Crystal; Space group; Theory; T_c assuming an effective Coulomb repulsion μ* of 0.10 [K]; T_c assuming an effective Coulomb repulsion μ* of 0.16 [K]
Y5Ge3; P63/mcm; r2SCAN; 0.00; 0.00
RhGa3; Cmcm; r2SCAN; 2.3; 0.87
As4S3Sc8; C2/m, monoclinic; r2SCAN; 0.16; 0.00
FeSi-type GaPd; -; r2SCAN; 0.00; 0.00
trigonal IrTe2; -; PBEsol with spin–orbit coupling; 3.9; 2.0
bcc K; -; r2SCAN; 0.00; 0.00
Li2AgPb; F-43m; PBEsol with spin–orbit coupling; 0.78; 0.22
C4NiSc3; Immm, orthorhombic; r2SCAN; 0.00; 0.00
H3LiNi; Pm-3m, cubic; r2SCAN; 0.00; 0.00
LaPdSn; P-62m, hexagonal; r2SCAN; 0.00; 0.00
CaNi2P2; I4/mmm, tetragonal; r2SCAN; 0.00; 0.00
S5Y6; C2/m, monoclinic; r2SCAN; 0.58; 0.00
orthorhombic P2W; -; PBEsol with spin–orbit coupling; 0.00; 0.00
AuBi2Pd; P-3m1, trigonal; r2SCAN; 1.3; 0.46
Mo3Nb4Ru; Pmmm, orthorhombic; r2SCAN; 0.10; 0.00
CuOZr3; Cmcm, orthorhombic; r2SCAN; 5.8; 3.2
Ta2AlC MAX phase; P63/mmc; PBEsol with spin–orbit coupling; 0.25; 0.00
In2Pd8Se; P4/mmm, tetragonal; r2SCAN; 0.00; 0.00
B2CNi2Th; I4/mmm, tetragonal; r2SCAN; 9.7; 5.4
AuIrSn2; P-3m1, trigonal; PBEsol with spin–orbit coupling; 0.91; 0.24
HfN2Ti; R-3m, rhombohedral; r2SCAN; 14; 7.9
InNi2Sc2; P4/mbm, tetragonal; r2SCAN; 0.00; 0.00
m-B3Ni4; -; PBEsol; 0.20; 0.00
CuGe2Zr; P4/nmm, tetragonal; r2SCAN; 1.4; 0.27